{"formula": "triclinic Se₂S", "sg": "P1, triclinic", "xc": "r²SCAN+rVV10", "formation energy [eV per atom]": 0.06}
{"formula": "rhombohedral ordered NaIn₀.₇₅Ga₀.₂₅O₂", "sg": "R3̄m, rhombohedral", "xc": "r2SCAN", "formation energy [eV per atom]": -1.90}
{"formula": "orthorhombic Rb₃AgGe₄", "sg": "Pmmn, orthorhombic", "xc": "r2SCAN", "formation energy [eV per atom]": -0.24}
{"formula": "orthorhombic Zr₅Ga₆", "sg": "Cmmm, orthorhombic", "xc": "r2SCAN", "formation energy [eV per atom]": -0.69}
{"formula": "Sc3BiSb2", "sg": "C2/c", "xc": "r²SCAN+rVV10", "formation energy [eV per atom]": -1.04}
{"formula": "triclinic C₆H₁₈MgN₄O₁₂S₂", "sg": "P1̄, triclinic", "xc": "r²SCAN+rVV10", "formation energy [eV per atom]": -0.82}
{"formula": "Y4PtAsTe2", "sg": "P2/m", "xc": "r²SCAN+rVV10", "formation energy [eV per atom]": -1.57}
{"formula": "hexagonal Tb₂Mn₁₂P₇", "sg": "P6̄, hexagonal", "xc": "r2SCAN", "formation energy [eV per atom]": -0.77}
{"formula": "monoclinic FeHCl₄", "sg": "P2₁/m, monoclinic", "xc": "r²SCAN+U+rVV10", "formation energy [eV per atom]": -0.81}
{"formula": "Sr2Ag3In4Sn", "sg": "P-4m2", "xc": "r2SCAN", "formation energy [eV per atom]": -0.37}
{"formula": "monoclinic ScCo₃Zn₉", "sg": "C2/m, monoclinic", "xc": "r2SCAN", "formation energy [eV per atom]": -0.14}
{"formula": "hexagonal Sr₂AgAuSb₂", "sg": "P6̄m2, hexagonal", "xc": "r²SCAN+rVV10", "formation energy [eV per atom]": -0.94}
{"formula": "tetragonal ZrPd₉Ag₂", "sg": "P4/mmm, tetragonal", "xc": "r2SCAN", "formation energy [eV per atom]": -0.32}
{"formula": "tetragonal LiCuIn₂S₄", "sg": "I4̄, tetragonal", "xc": "r2SCAN", "formation energy [eV per atom]": -0.88}
{"formula": "orthorhombic Cu₂AsO₅", "sg": "Cmcm, orthorhombic", "xc": "r2SCAN", "formation energy [eV per atom]": -0.86}
{"formula": "Sr2NiAs3", "sg": "Fmmm", "xc": "r2SCAN", "formation energy [eV per atom]": -0.87}